TaTiScO6 (space group P-31c) by DFT (PBEsol) => second-order elastic constant C13 116.5 GPa, second-order elastic constant C33 214.7 GPa, second-order elastic constant C44 93.94 GPa, Poisson's ratio (Hill) 0.286, v_L (polycrystal) 7.117 km/s, aggregate shear-wave velocity V_S 3.895 km/s
AcLi3As2 (space group P-3m1) by HSE06 hybrid DFT => second-order elastic constant C13 21.06 GPa, second-order elastic constant C33 120.3 GPa, second-order elastic constant C44 39.55 GPa, Poisson's ratio (Hill) 0.196, v_L (polycrystal) 4.373 km/s, aggregate shear-wave velocity V_S 2.689 km/s